First-principles data

silver manganese fluoride AgMnF3 in No. 62 by a study of an altermagnet's splitting in HSE06 (with r²SCAN+U's k-mesh correction) (remark: from a coarse k-mesh) => HSE06 mean altermagnetic band splitting 0.004 eV